{"formula": "Cs₂ZnNiO₄", "sg": "I4̄, No. 82", "xc": "r2SCAN+U", "ΔEf [eV/atom]": -1.23}
{"formula": "Ni2TaTe2", "sg": "Pnma", "xc": "r2SCAN+rVV10", "ΔEf [eV/atom]": -0.39}
{"formula": "BiMgO₂Br", "sg": "Amm2, No. 38", "xc": "r2SCAN+rVV10", "ΔEf [eV/atom]": -1.89}
{"formula": "CoRhGe2", "sg": "Pmn21", "xc": "DFT-r2SCAN", "ΔEf [eV/atom]": -0.29}
{"formula": "SrPd₅Sb₃", "sg": "Cmcm, No. 63", "xc": "DFT-r2SCAN", "ΔEf [eV/atom]": -0.65}
{"formula": "SrFeSi", "sg": "P4/nmm", "xc": "r2SCAN+rVV10", "ΔEf [eV/atom]": -0.27}
{"formula": "V₃O₂F₄", "sg": "Pmn2₁, No. 31", "xc": "r2SCAN+rVV10", "ΔEf [eV/atom]": -3.03}
{"formula": "CsIF4", "sg": "I4/mcm", "xc": "DFT-HSE06", "ΔEf [eV/atom]": -1.96}
{"formula": "CaBi₂S₄", "sg": "R3̄m, No. 166", "xc": "r2SCAN+rVV10", "ΔEf [eV/atom]": -1.00}
{"formula": "Na₂Sr₂Ir₂O₉", "sg": "P321, No. 150", "xc": "DFT-r2SCAN", "ΔEf [eV/atom]": -1.68}
{"formula": "Sr(OH)₂·H₂O", "sg": "Pc, No. 7", "xc": "r2SCAN+rVV10", "ΔEf [eV/atom]": -1.65, "experiment": "Sr(OH)2(H2O) (Pmc21): formation enthalpy -302.3 kcal/mol (298 K)"}
{"formula": "LiGaSn", "sg": "P6₃mc, No. 186", "xc": "DFT-PBE", "ΔEf [eV/atom]": -0.25}
{"formula": "lanthanum iron borate (LaFe₃(BO₃)₄)", "sg": "R32, No. 155", "xc": "r2SCAN+U", "ΔEf [eV/atom]": -2.50}
{"formula": "K₃AuGe₄", "sg": "Pmmn, No. 59", "xc": "DFT-PBE", "ΔEf [eV/atom]": -0.28}
{"formula": "TiTe2", "sg": "P-3m1", "xc": "r2SCAN+D4", "ΔEf [eV/atom]": -0.83}
{"formula": "EuTl₃", "sg": "P6₃/mmc, No. 194", "xc": "DFT-r2SCAN", "ΔEf [eV/atom]": -0.25}
{"formula": "SrEuGa₄H₄", "sg": "P3̄m1, No. 164", "xc": "DFT-r2SCAN", "ΔEf [eV/atom]": -0.52}
{"formula": "Sr₄Mn₄O₁₁", "sg": "Cm, No. 8", "xc": "r2SCAN+U", "ΔEf [eV/atom]": -2.52}
{"formula": "ZrNbTe₂I₂", "sg": "Imm2, No. 44", "xc": "r2SCAN+rVV10", "ΔEf [eV/atom]": -0.86}
{"formula": "KFe2S3", "sg": "Cmcm", "xc": "DFT-r2SCAN", "ΔEf [eV/atom]": -0.91}
{"formula": "KSnS₃", "sg": "P1̄, No. 2", "xc": "r2SCAN+rVV10", "ΔEf [eV/atom]": -0.82}
{"formula": "CaPt2Ge2", "sg": "I4/mmm", "xc": "DFT-r2SCAN", "ΔEf [eV/atom]": -0.78}
{"formula": "ordered Ge₀.₂₅Si₀.₇₅C", "sg": "Pmn2₁, No. 31", "xc": "DFT-PBE", "ΔEf [eV/atom]": -0.04}
{"formula": "Cs₂KSb", "sg": "F4̄3m, No. 216", "xc": "r2SCAN+rVV10", "ΔEf [eV/atom]": -0.57}
{"formula": "Fr₅Zr₂Br₂F₁₁", "sg": "I4/mmm, No. 139", "xc": "DFT-r2SCAN", "ΔEf [eV/atom]": -3.33}
{"formula": "Nb₂IrB₂", "sg": "P4/mnc, No. 128", "xc": "DFT-PBE", "ΔEf [eV/atom]": -0.68}
{"formula": "Ni₂Pd₃Cl₁₀", "sg": "C2/m, No. 12", "xc": "r2SCAN+U+rVV10", "ΔEf [eV/atom]": -0.75}
{"formula": "Cs₂LiAlI₆", "sg": "Fm3̄m, No. 225", "xc": "r2SCAN+rVV10", "ΔEf [eV/atom]": -1.28}
{"formula": "Mn2MoGe", "sg": "I4/mmm", "xc": "DFT-r2SCAN", "ΔEf [eV/atom]": -0.04}
{"formula": "Fe₂MnSi", "sg": "P4/mmm, No. 123", "xc": "DFT-r2SCAN", "ΔEf [eV/atom]": -0.22}
{"formula": "Ba₂AuAs", "sg": "R3̄m, No. 166", "case": "spin polarisation off", "xc": "r2SCAN+rVV10", "ΔEf [eV/atom]": -1.06}
{"formula": "LiRhGe", "sg": "P4/nmm, No. 129", "xc": "DFT-r2SCAN", "ΔEf [eV/atom]": -0.60}